{"formula": "In4GeS3", "sg": "I4/mmm", "xc": "r2SCAN meta-GGA", "magnetic moment per atom [Bohr magnetons per atom]": 0.00}
{"formula": "Pr2AgAu", "sg": "P21/m", "xc": "r2SCAN meta-GGA", "remark": "4f moments left out", "magnetic moment per atom [Bohr magnetons per atom]": 0.00}
{"formula": "olivine Lu2ZnS4", "xc": "HSE06 hybrid DFT", "magnetic moment per atom [Bohr magnetons per atom]": 0.00}
{"formula": "TiTaAl6", "sg": "P4/mmm", "xc": "r2SCAN meta-GGA", "magnetic moment per atom [Bohr magnetons per atom]": 0.00}